| Compound | Symmetry | Case | Functional | Remark | Result |
|---|---|---|---|---|---|
| Pd5Au2Cu | I4/mmm | Pt substituting for Au, 12.5% Pt | HSE | - | near-Fermi-level density of states (DOS, window half-width ≈ 0.4 eV) 0.669 states/eV per atom |
| Mo3VS3Se5 | No. 156 | tellurium-on-selenium substitution (site 4 of 5), sublattice concentration 1/15 | DFT-LDA | - | near-Fermi-level density of states (DOS, window half-width ≈ 0.4 eV) 0.277 states/eV per atom; spin polarization ratio near the Fermi energy -3.00 %; net spin magnetic moment per cell 0.869 μ_B; largest atomic spin magnetic moment 0.303 μ_B |
| Co3Ag3Cu2 | R3m | - | GGA-PBEsol | - | near-Fermi-level density of states (DOS, window half-width ≈ 0.4 eV) 0.725 states/eV per atom; spin polarization ratio near the Fermi energy -57.67 %; largest atomic spin magnetic moment 1.730 μ_B |
| TiAg3Zn12 | No. 123 | - | HISS | - | near-Fermi-level density of states (DOS, window half-width ≈ 0.4 eV) 0.237 states/eV per atom |
| W3RhB3 | Cmcm | neutral B vacancy (next to 1 B), 42-atom cell | GGA-PBEsol | - | near-Fermi-level density of states (DOS, window half-width ≈ 0.4 eV) 0.440 states/eV per atom |
| BaSr4InAl5 | P-6m2 | Sn substituting for Al (3-fold site), 1 in 20 | r²SCAN | - | near-Fermi-level density of states (DOS, window half-width ≈ 0.4 eV) 0.536 states/eV per atom |
| Nb2AlSb3 | No. 115 | neutral aluminum-on-antimony antisite defect (8-fold site), 24-atom supercell | DFT-LDA | - | near-Fermi-level density of states (DOS, window half-width ≈ 0.4 eV) 0.371 states/eV per atom |
| Ca3Zn11 | No. 71 | - | vdW-DF-cx | - | near-Fermi-level density of states (DOS, window half-width ≈ 0.4 eV) 0.378 states/eV per atom |
| ordered Hf0.5Ti0.5V5 | No. 12 | - | HISS | - | near-Fermi-level density of states (DOS, window half-width ≈ 0.4 eV) 0.913 states/eV per atom |
| ordered Zr0.5Ti0.5Fe | No. 123 | neutral titanium vacancy defect, 32-atom supercell | GGA-PBEsol | doubtful: the average over energy may be far from the value at the Fermi level itself, and can even change the other way | near-Fermi-level density of states (DOS, window half-width ≈ 0.4 eV) 0.699 states/eV per atom |
| CoPt3 | Pm-3m | Ti substituting for Pt, 1 in 24 | HSE | - | near-Fermi-level density of states (DOS, window half-width ≈ 0.4 eV) 0.483 states/eV per atom; spin polarization ratio near the Fermi energy -6.09 %; largest atomic spin magnetic moment 2.511 μ_B |
| TiPd9Al2 | No. 123 | platinum-on-palladium substitution (site 3 of 4), sublattice concentration 1/36 | GGA-PBEsol | - | near-Fermi-level density of states (DOS, window half-width ≈ 0.4 eV) 0.617 states/eV per atom |
| Mo5Ge3 | No. 15 | lead-on-molybdenum substitution (6-fold site), sublattice concentration 1/20 | BEEF-vdW | - | near-Fermi-level density of states (DOS, window half-width ≈ 0.4 eV) 0.767 states/eV per atom |
| ordered La3Sn0.5Ge0.5 | No. 123 | neutral lanthanum vacancy defect (next to 8 La and 4 Sn), 32-atom supercell | r²SCAN | - | near-Fermi-level density of states (DOS, window half-width ≈ 0.4 eV) 1.129 states/eV per atom |
| TaSn3S2Se6 | P3m1 | neutral S-on-Se antisite (site 5 of 6), 36-atom cell | SCAN+rVV10 | - | near-Fermi-level density of states (DOS, window half-width ≈ 0.4 eV) 0.205 states/eV per atom |
| SnSi5C2Ge4 | P1 | neutral Si vacancy (site 4 of 5), 24-atom cell | AM05 | - | near-Fermi-level density of states (DOS, window half-width ≈ 0.4 eV) 0.162 states/eV per atom |
| Ta3Cu2 | No. 139 | neutral tantalum vacancy defect (14-fold site), 25-atom supercell | GGA-PBEsol | - | near-Fermi-level density of states (DOS, window half-width ≈ 0.4 eV) 0.596 states/eV per atom |
| Ba4Ag3Ga | No. 25 | neutral barium vacancy defect (next to 5 Ag and 2 Ga), 32-atom supercell | HSE | - | near-Fermi-level density of states (DOS, window half-width ≈ 0.4 eV) 0.661 states/eV per atom |
| Ti6PdAu | No. 200 | - | r2SCAN+SOC | - | near-Fermi-level density of states (DOS, window half-width ≈ 0.4 eV) 1.136 states/eV per atom |
| Ti5NbC3N3 | P3m1 | neutral Ti-on-Nb antisite, 48-atom cell | DFT-LDA | - | near-Fermi-level density of states (DOS, window half-width ≈ 0.4 eV) 0.341 states/eV per atom |
| PtCu6Zn | No. 123 | - | HISS | - | near-Fermi-level density of states (DOS, window half-width ≈ 0.4 eV) 0.211 states/eV per atom |
| BaZn3P3 | No. 223 | neutral phosphorus vacancy defect, 28-atom supercell | vdW-DF | - | near-Fermi-level density of states (DOS, window half-width ≈ 0.4 eV) 0.214 states/eV per atom |
| Sr3In2Sn2 | No. 71 | - | HSE | - | near-Fermi-level density of states (DOS, window half-width ≈ 0.4 eV) 0.275 states/eV per atom |
| Co2P (dicobalt phosphide) | No. 189 | - | r²SCAN | - | near-Fermi-level density of states (DOS, window half-width ≈ 0.4 eV) 0.838 states/eV per atom; spin polarization ratio near the Fermi energy -71.45 %; largest atomic spin magnetic moment 1.067 μ_B |